- rhombohedral calcium disilicide (R-3m), 0.2 at.% Si-rich: PBEsol + transition-state theory with r2SCAN vibrations (remark: the same calculation in r2SCAN missed its lab check on diffusion in compounds; a lower path may exist) E_a(Si, ⊥ c, 300 °C) for net transport, non-tracer 1.29 eV, common logarithm of the basal-plane net-transport diffusivity (not the tracer value) of silicon in cm²/s at 100 °C -17.4, common logarithm of the basal-plane net-transport diffusivity (not the tracer value) of silicon in cm²/s at 300 °C -12.7, common logarithm of the basal-plane net-transport diffusivity (not the tracer value) of silicon in cm²/s at 400 °C -11.0
- an isolated pair of neutral Sc and Te atoms, lowest electronic state found, head-on collision, by centre-of-mass energy: scalar-relativistic ωB97M-V (remark: not checked against measurements) distance of closest approach at 1 eV 1.960 Å, distance of closest approach at 3 eV 1.879 Å, distance of closest approach at 10 eV 1.702 Å, distance of closest approach at 30 eV 1.457 Å, distance of closest approach at 100 eV 1.148 Å, distance of closest approach at 300 eV 0.864 Å